With DFT (PBEsol), we obtain for AuAg2Sn (space group P-3m1) a resistivity times mean free path, ρλ (mean over directions) of 8.754 10⁻¹⁶ Ω m², a resistivity times mean free path, ρλ (in the basal plane) of 8.150 10⁻¹⁶ Ω m², a resistivity times mean free path, ρλ (along c) of 10.28 10⁻¹⁶ Ω m², a Poisson's ratio (Hill average) of 0.395, a longitudinal speed of sound in a polycrystal of 3.326 km/s and a transverse speed of sound in a polycrystal of 1.384 km/s. Calculations on HfZrCN (space group P3m1) with DFT (PBEsol) yield a resistivity times mean free path, ρλ (mean over directions) of 13.91 10⁻¹⁶ Ω m², a resistivity times mean free path, ρλ (in the basal plane) of 21.48 10⁻¹⁶ Ω m², a resistivity times mean free path, ρλ (along c) of 8.159 10⁻¹⁶ Ω m², a Poisson's ratio (Hill average) of 0.243, a longitudinal speed of sound in a polycrystal of 6.694 km/s and a transverse speed of sound in a polycrystal of 3.900 km/s.